With r²SCAN+rVV10, we obtain for face-centered cubic Al(110) deposited on tetragonal MnIr(110) a work of separation of 4.05 J/m², a shortest distance across of 2.40 Å and a contact potential of -0.909 eV.